| crystal | space group | system | method | surface energy [J/m^2] |
|---|---|---|---|---|
| orthorhombic LaLuSe3 | Cmcm | (011) slab | r2SCAN+rVV10 | 0.7 |
| A15 Mo3Si | Pm-3n | (100) slab | r2SCAN | 2.8 |
| rutile TaO2 | P42/mnm | (110) slab | r2SCAN | 1.3 |
| orthorhombic Pd8P | Pnma | (012) slab | r2SCAN | 1.4 |
| trigonal Ir3PtB | P-3m1 | (10-12) slab | r2SCAN | 2.0 |
| cubic Cs2S | Fm-3m | (111) slab | r2SCAN+rVV10 | 0.2 |
| hexagonal Pd2Pt3Ga | P63/mcm | (11-20) slab | r2SCAN | 1.6 |
| cubic CaYPd2 | Fm-3m | (331) slab | PBE | 0.9 |
| monoclinic RaBaPd2P2 | P21 | (10-1) slab | r2SCAN | 0.7 |
| tetragonal LaBi2 | I4/mmm | (100) slab | r2SCAN+rVV10 | 0.7 |
| HfZr2 | C2/m | (31-3) surface | r2SCAN | 1.9 |
| B27-TiB | - | (100) slab | r2SCAN | 3.8 |